DFT (r2SCAN) run on FePtTe4 (P2/m, no. 10) finished: DOS within ~0.4 eV of EF = 0.408 states/eV per atom, near-EF spin polarization = -26.68 %, largest single-site spin moment (m_max) = 1.344 Bohr magnetons
DFT (r2SCAN) run on RbMgCrF6 (P312), (11-20) surface, 10.5 Å film finished: net magnetic moment μ = 0.3 μ_B/atom
SCAN+rVV10 run on CaZn3Ga (I4mm), (100) surface, 8.3 Å film finished: vacuum work function = 3.6 eV
BEEF-vdW run on Mg3Y3PdCuAl (P3), neutral Y vacancy, 27-atom cell, from the pure elements (remark: doubtful: it includes the strain energy of another functional's geometry) finished: energy of formation = 2.5 eV